Calculated properties

crystal & space group & system & method & result & measured \\
\hline
Cs2SiP2 & Ibam & (100) surface & r2SCAN & surface energy σ 0.16 J/m^2 & - \\
Cr2ZnGe & Cmcm, orthorhombic & - & r2SCAN & ρ_calc 6.88 g/cm3; cohesive energy (E_coh) 3.11 eV atom⁻¹; D(EF) 0.206 per eV per atom & - \\
CeMnFeB6 & Imm2 & no spin & r2SCAN & ΔHf -0.49 eV atom⁻¹ & - \\
Cs2MgTe2 & Ibam, orthorhombic & - & r²SCAN+rVV10 & elastic shear modulus 5 GPa; elastic modulus (E) 13 GPa & - \\
SrLaMnSbO6 & Pc, monoclinic & - & r²SCAN+U & computed direct gap Eg^dir 2.57 eV & - \\
YAl3O6 & C2/c, monoclinic & no spin & r2SCAN & volume per atom 10.7 Å³ per atom & - \\
Y2ZnAs2Se & Pnma & - & r²SCAN+rVV10 & ρ_calc 5.68 g/cm3; energy above the lowest-energy combination of other phases 80 meV atom⁻¹; cohesive energy (E_coh) 4.62 eV atom⁻¹ & - \\
YHfGe2N5 & P-1, triclinic & - & r2SCAN & net spin moment 0.00 μ_B/atom & - \\
Cu2ZrO4 & Imma & - & r2SCAN & ρ_calc 5.79 g/cm3; energy above the lowest-energy combination of other phases 220 meV atom⁻¹; cohesive energy (E_coh) 5.37 eV atom⁻¹; D(EF) 0.16 per eV per atom & - \\
Sr2Lu2O5 & Cmc21, orthorhombic & - & r2SCAN & ΔHf -3.43 eV atom⁻¹ & - \\
Cu4ZrO4 & P1 & - & r2SCAN & net spin moment 0.00 μ_B/atom & - \\
Nb2OTe2 & P-1, triclinic & - & r²SCAN+rVV10 & computed band-gap energy 0.00 eV & - \\
Cs2NiFeO4 & C2, monoclinic & - & r²SCAN+U & computed band-gap energy 1.91 eV & - \\
Mg6Pb2Si & Immm, orthorhombic & - & r2SCAN & ρ_calc 4.40 g/cm3; energy above the lowest-energy combination of other phases 13 meV atom⁻¹; cohesive energy (E_coh) 2.46 eV atom⁻¹ & - \\
perovskite BaZrS3 & Pnma, orthorhombic & - & r2SCAN & ρ_calc 4.35 g/cm3; energy above the lowest-energy combination of other phases -25 meV atom⁻¹; cohesive energy (E_coh) 5.46 eV atom⁻¹ & - \\
Mn2VI6 & Pnnm, orthorhombic & - & r²SCAN+U+rVV10 & bulk modulus K 23 GPa & - \\
Li2B4O7 & I41cd & - & r2SCAN & bulk modulus K 41 GPa & - \\
fluorite-type SrF2 & - & - & derived from diffusion Monte Carlo on cohesion (with LDA's fixed nodes) and from the RPA on formation and cohesion (on r²SCAN's orbitals) & cohesive energy missed by the RPA 0.25 eV atom⁻¹ & - \\
ZrMn2Ir3 & P-3m1, trigonal & - & r2SCAN & ρ_calc 14.08 g/cm3; energy above the lowest-energy combination of other phases 107 meV atom⁻¹; cohesive energy (E_coh) 6.15 eV atom⁻¹; D(EF) 0.47 per eV per atom & - \\
CaAg4MgO4 & P-1, triclinic & - & r2SCAN & ρ_calc 6.02 g/cm3; energy above the lowest-energy combination of other phases 86 meV atom⁻¹; cohesive energy (E_coh) 3.92 eV atom⁻¹ & - \\
TiTa3N6 & P21/c, monoclinic & - & r2SCAN & ΔHf -1.35 eV atom⁻¹ & - \\
LaCu3O6 & P4/mmm, tetragonal & - & r2SCAN & volume per atom 11.2 Å³ per atom & - \\
La2Ge2VN5 & P-4, tetragonal & - & r2SCAN & ΔHf -0.95 eV atom⁻¹ & - \\
LuPtIn & P-62m & - & r2SCAN & ρ_calc 12.93 g/cm3; energy above the lowest-energy combination of other phases -59 meV atom⁻¹; cohesive energy (E_coh) 5.22 eV atom⁻¹; D(EF) 0.67 per eV per atom & - \\
Ni2In-type CaF2 & P63/mmc & - & r2SCAN & computed direct gap Eg^dir 6.94 eV & CaF2 (fluorite, Fm-3m): smallest direct gap 11.7 eV (single crystal, Γ15-Γ1 interband transition, above exciton peak, reflection spectra) \\
LiIn4As3 & R-3m & - & r²SCAN+rVV10 & bulk modulus K 40 GPa & - \\
TiSnAs2 & P-3m1, trigonal & no spin & r²SCAN+rVV10 & volume per atom 20.4 Å³ per atom & - \\
Ba3Co3Fe2O12 & Ia-3d, cubic & - & r²SCAN+U & ΔHf -1.77 eV atom⁻¹ & - \\
(105) Fe3Co4 surface & I4/mmm, tetragonal & - & r2SCAN & work function Φ 4.57 eV & - \\
HfNbMnFe3 & R3m, rhombohedral & - & r2SCAN & bulk modulus K 146 GPa & - \\
LiFeAlH6 & P312, trigonal & - & r2SCAN & ΔHf -0.23 eV atom⁻¹ & - \\
Mg3VO4 & P2/c, monoclinic & - & r2SCAN & net spin moment 0.00 μ_B/atom & - \\